gaseous Zr(OtBu) (name: (tert-butoxo)zirconium) was studied in ωB97M-V//ωB97X-D3(BJ), where its Zr 5s share of the orbital emptied by vertical ionization equals 87 %, its Zr 4d share of the orbital emptied by vertical ionization equals 9 %, its share of the orbital emptied by vertical ionization that lies outside the free atoms' occupied shells equals 4 % and its root-mean-square radius of the orbital emptied by vertical ionization equals 2.1 Å.
gaseous ZrF (name: zirconium monofluoride) was studied in ωB97M-V//ωB97X-D3(BJ) (remark: a ground state's spin is unsure), where its Zr 5s share of the orbital emptied by vertical ionization equals 87 %, its Zr 4d share of the orbital emptied by vertical ionization equals 8 %, its share of the orbital emptied by vertical ionization that lies outside the free atoms' occupied shells equals 4 % and its root-mean-square radius of the orbital emptied by vertical ionization equals 2.0 Å.